Calculated properties

* oxygen interstitial close to the amorphous ZrO2/amorphous Al2O3 interface, layer: amorphous Al2O3, distance from interface 1: 4.9 Å, bonded atoms: 2 Al + 1 O (charge +2), 4 Al (charge -2): HSE06 (remark: one site in one model; the glass itself may hold the carrier; not converged with the cell's size; this method missed its lab check) transition level above valence band of amorphous ZrO2 (+2/+1) 0.21 eV, transition level below conduction band of amorphous ZrO2 (+2/+1) 4.85 eV, transition level above valence band of amorphous Al2O3 (+2/+1) 0.09 eV, transition level below conduction band of amorphous Al2O3 (+2/+1) 5.35 eV